We ran DFT-PBEsol on Gd-substituted polar orthorhombic ZrO₂ with Gd on 6.25% of cation sites and 1.56% of the O sites vacant to compensate it ((001) film at -3% biaxial strain, one quasi-random Zr30Gd2O63 cell) (remark: not checked against measurements) and found that its a-axis lattice constant is 5.104 angstrom, its cell length b is 4.924 angstrom and its lattice constant c is 5.221 angstrom. We ran DFT-HSE06 on Mg,O-codoped wurtzite AlN with 2.08% of the cation sites occupied by Mg and 2.08% of the anion sites by O (stress-free, one quasi-random Al47MgN47O cell) (remark: not checked against measurements) and found that its a-axis lattice constant is 3.109 angstrom and its lattice constant c is 4.970 angstrom.